| formula | system | theory | remark | result |
|---|---|---|---|---|
| gaseous MoOCl(NEt2) | name: chloro(diethylamido)oxomolybdenum | ωB97M-V without VV10//ωB97X-D3(BJ) | a ground state's spin is unsure | magnitude of the dipole moment 4.36 D |
| isolated neutral Ru–Hg diatomic system | lowest electronic state found, positive if the Hg end is positive | scalar-relativistic r²SCAN | - | dipole moment function μ(R) at R = 2.6 Å 0.35 D |
| an isolated pair of neutral S and Sr atoms | lowest electronic state found, positive if the Sr end is positive | scalar-relativistic r²SCAN | - | dipole moment function μ(R) at R = 1.8 Å 4.84 D; dipole moment function μ(R) at R = 2 Å 7.32 D; dipole moment function μ(R) at R = 2.2 Å 9.16 D |
| gaseous SnO | name: tin monoxide | ωB97M-V without VV10//ωB97X-D3(BJ) | - | magnitude of the dipole moment 4.50 D |
| gaseous InOBr | name: bromooxoindium | ωB97M-V without VV10//ωB97X-D3(BJ) | - | magnitude of the dipole moment 3.83 D |
| gaseous Ti(OMe)4(thf) | thf: tetrahydrofuran | PBE0-D3(BJ) | - | magnitude of the dipole moment 1.65 D; energy of the highest occupied molecular orbital -7.20 eV; computed HOMO-LUMO energy gap 6.61 eV; zero point energy 751.5 kJ mol⁻¹; molar entropy under standard conditions of pressure, 298 K 631 J/(mol K); harmonic wavenumber of the strongest infrared band 1150 cm^-1 |
| gaseous Ir(allyl)(cod) | cod: 1,5-cyclooctadiene | PBE0-D3(BJ) | - | magnitude of the dipole moment 0.49 D; energy of the highest occupied molecular orbital -5.84 eV; computed HOMO-LUMO energy gap 4.60 eV; zero point energy 664.8 kJ mol⁻¹; molar entropy under standard conditions of pressure, 298 K 444 J/(mol K); harmonic wavenumber of the strongest infrared band 3016 cm^-1 |
| isolated neutral Li–Na diatomic system | lowest electronic state found, positive if the Na end is positive | scalar-relativistic r²SCAN | - | dipole moment function μ(R) at R = 0.05 Å 0.06 D; dipole moment function μ(R) at R = 0.07 Å 0.28 D; dipole moment function μ(R) at R = 0.1 Å -1.78 D; dipole moment function μ(R) at R = 0.125 Å -2.37 D; dipole moment function μ(R) at R = 0.15 Å -2.86 D; dipole moment function μ(R) at R = 0.2 Å -0.44 D |
| gaseous ZnMe(NHEt) | - | PBE0-D3(BJ) | - | magnitude of the dipole moment 0.20 D; energy of the highest occupied molecular orbital -5.90 eV; computed HOMO-LUMO energy gap 5.57 eV; zero point energy 307.4 kJ mol⁻¹; molar entropy under standard conditions of pressure, 298 K 380 J/(mol K); harmonic wavenumber of the strongest infrared band 2970 cm^-1 |
| gaseous W(CO)3(PH3) | name: tricarbonyl(phosphine)tungsten | ωB97M-V without VV10//ωB97X-D3(BJ) | - | magnitude of the dipole moment 6.64 D |
| isolated neutral P–Au diatomic system | lowest electronic state found, positive if the Au end is positive | scalar-relativistic r²SCAN | - | dipole moment function μ(R) at R = 0.6 Å 0.89 D; dipole moment function μ(R) at R = 0.7 Å 2.32 D; dipole moment function μ(R) at R = 0.8 Å 4.04 D; dipole moment function μ(R) at R = 0.9 Å 0.76 D; dipole moment function μ(R) at R = 1 Å -1.22 D; dipole moment function μ(R) at R = 1.1 Å -0.25 D |
| isolated neutral Cu–I diatomic system | lowest electronic state found, positive if the I end is positive | scalar-relativistic r²SCAN | - | dipole moment function μ(R) at R = 1.3 Å -1.45 D; dipole moment function μ(R) at R = 1.4 Å -1.91 D; dipole moment function μ(R) at R = 1.5 Å -2.23 D; dipole moment function μ(R) at R = 1.6 Å -2.48 D; dipole moment function μ(R) at R = 1.8 Å -2.87 D; dipole moment function μ(R) at R = 2 Å -3.22 D |
| gaseous Si(vinyl)Cl3 | - | PBE0-D3(BJ) | - | magnitude of the dipole moment 2.15 D; energy of the highest occupied molecular orbital -8.65 eV; computed HOMO-LUMO energy gap 7.38 eV; zero point energy 127.2 kJ mol⁻¹; molar entropy under standard conditions of pressure, 298 K 376 J/(mol K); harmonic wavenumber of the strongest infrared band 618 cm^-1 |
| gaseous IrCp(CNMe) | name: (cyclopentadienyl)(methyl isocyanide)iridium | ωB97M-V without VV10//ωB97X-D3(BJ) | a ground state's spin is unsure | magnitude of the dipole moment 3.26 D |
| gaseous SnH2(PH3) | name: dihydrido(phosphine)tin | ωB97M-V without VV10//ωB97X-D3(BJ) | - | magnitude of the dipole moment 3.41 D |
| gaseous TiCp2 | name: bis(cyclopentadienyl)titanium | ωB97M-V without VV10//ωB97X-D3(BJ) | - | magnitude of the dipole moment 0.00 D |